Computed values

[DFT-r2SCAN] Ni2HfGe2 in P4/nmm: mean density of states in a window of roughly ±0.4 eV centred on E_F = 0.431 states/eV per atom